First-principles data

r²SCAN+rVV10 predicts that AlGaMgTe<sub>2</sub>Se<sub>2</sub> [P1] has a density-of-states mass of conduction electrons of 0.44 m_0, a 300 K effective density of conduction-band states N<sub>C</sub> of 7.2e+18 cm^-3, an E<sub>CB2</sub> − E<sub>CB1</sub> of 0.59 eV, a m<sub>h</sub> of 1.0 m_0, a m*<sub>DOS</sub>,h of 2.3 m_0 and a VB effective density of states at room temperature of 9e+19 cm^-3. r²SCAN+rVV10 predicts that Y4OsCl4 [C2/c] has a density-of-states mass of conduction electrons of 6.1 m_0, a 300 K effective density of conduction-band states N<sub>C</sub> of 3.8e+20 cm^-3, an E<sub>CB2</sub> − E<sub>CB1</sub> of 0.00 eV, a m<sub>h</sub> of 1.9 m_0, a m*<sub>DOS</sub>,h of 4.8 m_0 and a VB effective density of states at room temperature of 2.6e+20 cm^-3. r²SCAN+rVV10 gives the rubidium yttrium mercury telluride RbYHgTe<sub>3</sub> [Cmcm] a density-of-states mass of conduction electrons of 0.30 m_0, a 300 K effective density of conduction-band states N<sub>C</sub> of 4.1e+18 cm^-3, an E<sub>CB2</sub> − E<sub>CB1</sub> of 0.55 eV, a m<sub>h</sub> of 0.42 m_0, a m*<sub>DOS</sub>,h of 0.65 m_0 and a VB effective density of states at room temperature of 1.3e+19 cm^-3. DFT-r2SCAN gives MoAgO<sub>3</sub>F [P2<sub>1</sub>/m] a density-of-states mass of conduction electrons of 2.4 m_0, a 300 K effective density of conduction-band states N<sub>C</sub> of 9.4e+19 cm^-3, an E<sub>CB2</sub> − E<sub>CB1</sub> of 0.02 eV, a m<sub>h</sub> of 2.2 m_0, a m*<sub>DOS</sub>,h of 8.3 m_0 and a VB effective density of states at room temperature of 6e+20 cm^-3. r²SCAN+rVV10 predicts that YCmCl6 [C2] has a density-of-states mass of conduction electrons of 18 m_0, a 300 K effective density of conduction-band states N<sub>C</sub> of 1.9e+21 cm^-3, an E(next same-spin CB) − E(lowest CB) of 0.08 eV, an opposite-spin CB edge relative to the overall CB minimum of 0.64 eV, a m<sub>h</sub> of 2.5 m_0 and an in-plane hole effective mass of 4.5 m_0. r²SCAN+rVV10 gives CeHBr<sub>2</sub> [P6<sub>3</sub>/mmc] a density-of-states mass of conduction electrons of 39 m_0, a 300 K effective density of conduction-band states N<sub>C</sub> of 6.2e+21 cm^-3, an E(next same-spin CB) − E(lowest CB) of 0.00 eV, a m<sub>h</sub> of 49 m_0, a m*<sub>DOS</sub>,h of 18 m_0 and a VB effective density of states at room temperature of 1.9e+21 cm^-3. r²SCAN+rVV10 gives the thallium indium gallium selenide TlIn<sub>2</sub>GaSe<sub>4</sub> [I222] a density-of-states mass of conduction electrons of 0.41 m_0, a 300 K effective density of conduction-band states N<sub>C</sub> of 6.5e+18 cm^-3, an E<sub>CB2</sub> − E<sub>CB1</sub> of 1.67 eV, a m<sub>h</sub> of 0.49 m_0, a m*<sub>DOS</sub>,h of 0.67 m_0 and a VB effective density of states at room temperature of 1.4e+19 cm^-3. DFT-r2SCAN predicts that SrB2O4 [Pbcn] has a density-of-states mass of conduction electrons of 0.53 m_0, a 300 K effective density of conduction-band states N<sub>C</sub> of 9.8e+18 cm^-3, an E<sub>CB2</sub> − E<sub>CB1</sub> of 0.59 eV, a m<sub>h</sub> of 3.4 m_0, a m*<sub>DOS</sub>,h of 5.6 m_0 and a VB effective density of states at room temperature of 3.3e+20 cm^-3. r²SCAN+U predicts that MnTiF6 [R-3] has a density-of-states mass of conduction electrons of 33 m_0, a 300 K effective density of conduction-band states N<sub>C</sub> of 4.8e+21 cm^-3, an E(next same-spin CB) − E(lowest CB) of 0.00 eV, a m<sub>h</sub> of 14 m_0, a m*<sub>DOS</sub>,h of 18 m_0 and a VB effective density of states at room temperature of 2e+21 cm^-3. r²SCAN+rVV10 predicts that C<sub>14</sub>H<sub>15</sub>NO<sub>4</sub> [P-1] has a density-of-states mass of conduction electrons of 11 m_0, a 300 K effective density of conduction-band states N<sub>C</sub> of 9.6e+20 cm^-3, an E<sub>CB2</sub> − E<sub>CB1</sub> of 0.00 eV, a m<sub>h</sub> of 3.5 m_0, a m*<sub>DOS</sub>,h of 3.6 m_0 and a VB effective density of states at room temperature of 1.7e+20 cm^-3. r²SCAN+rVV10 predicts that AgPSe3 [C2/m] has a density-of-states mass of conduction electrons of 1.3 m_0, a 300 K effective density of conduction-band states N<sub>C</sub> of 3.8e+19 cm^-3, an E<sub>CB2</sub> − E<sub>CB1</sub> of 0.55 eV, a m<sub>h</sub> of 0.81 m_0, a m*<sub>DOS</sub>,h of 3.0 m_0 and a VB effective density of states at room temperature of 1.3e+20 cm^-3. r²SCAN+U+rVV10 predicts that potassium hexachloromanganate(II) (K<sub>4</sub>MnCl<sub>6</sub>) [Im-3m] has a density-of-states mass of conduction electrons of 0.48 m_0, a 300 K effective density of conduction-band states N<sub>C</sub> of 8.3e+18 cm^-3, an E(next same-spin CB) − E(lowest CB) of 0.40 eV, a m<sub>h</sub> of 2.0 m_0, a m*<sub>DOS</sub>,h of 6.9 m_0 and a VB effective density of states at room temperature of 4.5e+20 cm^-3.